Computed values

According to r2SCAN ΔSCF on r2SCAN+rVV10 geometries, an In atom (in C2H6InO; bonded to O and C, and to 2 O of the surface) of the adsorbed product of the step O-InMe2* + H2O2 → O-InMe(OMe)* + H2O (earlier: InMe3 binds at O-H and loses Me as CH4) on hydroxylated bixbyite In2O3(111), with 3.4 bridging OH per nm² (coverage 0.56 per nm²) (remark: its lab check passed, but had no case like this; the product may have lower forms) has an In 3d5/2 core-level shift with respect to the substrate line of 0.97 eV, an In 3d5/2 BE shift from the substrate line (initial-state part only) of 0.59 eV and an In 3d5/2 XPS shift due to final-state effects, measured from the substrate's own peak of 0.38 eV.